When cubic LuAgCuAl (F-43m) is calculated with DFT (LDA), the V/N is 16.4 A^3/atom. We ran DFT (PBEsol) on tetragonal LiAg2SbSe4 (P-42m) and found that its compression modulus is 10 GPa. When tetragonal CuW8 (I4/mmm) is calculated with EAM (force field), the elastic modulus C44 is 146.7 GPa, the Poisson's ratio (Hill) is 0.276, the polycrystalline longitudinal sound velocity is 5.004 km/s, the shear sound speed (polycrystalline) is 2.785 km/s and the Debye temperature from elastic constants is 369.2 K. We ran DFT (PBEsol) on hexagonal Lu2N (P6_3mc) and found that its V/N is 18.2 A^3/atom. When LaY2ScP4 (Imma) (-2.25% biaxial strain in the (001) plane) is calculated with DFT (PBEsol), the strain energy per atom is 13.23 meV/atom and the half-trace of the in-plane stress tensor (compression negative) is -4.282 GPa. When hexagonal diamond Si (P63/mmc) (-3.6% biaxial strain in the (11-20) plane) is calculated with DFT (r2SCAN), the strain energy per atom is 38.27 meV/atom and the half-trace of the in-plane stress tensor (compression negative) is -8.581 GPa. We ran MACE-MPA-0 (machine-learned potential) on rhombohedral BaLaNO (R3m) (remark: without LO-TO splitting) and found that its highest phonon wavenumber at q = 0 (without LO–TO splitting) is 413 1/cm. When CrCo3S4 (P-43m) (+2% biaxial strain in the (001) plane) is calculated with DFT (r2SCAN) (remark: doubtful: the average over energy may be far from the value at the Fermi level itself, and can even change the other way), the DOS near EF (about ±0.2 eV) is 0.835 states/eV per atom.